We ran DFT (r2SCAN) on Al2NbZr3C2 (No. 156) and found that its imaginary dielectric function ε_2 (interband only) at 3 eV is 13 and its imaginary dielectric function ε_2 (interband only) at 5 eV is 11.
We ran DFT (r2SCAN) on Hf2Pt9Ag (P4/mmm) and found that its imaginary dielectric function ε_2 (interband only) at 0.5 eV is 41, its imaginary dielectric function ε_2 (interband only) at 0.75 eV is 30, its imaginary dielectric function ε_2 (interband only) at 1 eV is 28, its imaginary dielectric function ε_2 (interband only) at 1.25 eV is 21, its imaginary dielectric function ε_2 (interband only) at 1.5 eV is 25 and its imaginary dielectric function ε_2 (interband only) at 2 eV is 37.
We ran DFT (r2SCAN) on FeY2B6 (No. 55) and found that its imaginary dielectric function ε_2 (interband only) at 3 eV is 15 and its imaginary dielectric function ε_2 (interband only) at 5 eV is 8.3.
We ran DFT (r2SCAN) on Au3Cu4Mg2 (No. 12) and found that its imaginary dielectric function ε_2 (interband only) at 0.5 eV is 69, its imaginary dielectric function ε_2 (interband only) at 0.75 eV is 30, its imaginary dielectric function ε_2 (interband only) at 1 eV is 28, its imaginary dielectric function ε_2 (interband only) at 1.25 eV is 21, its imaginary dielectric function ε_2 (interband only) at 1.5 eV is 10 and its imaginary dielectric function ε_2 (interband only) at 2 eV is 5.4.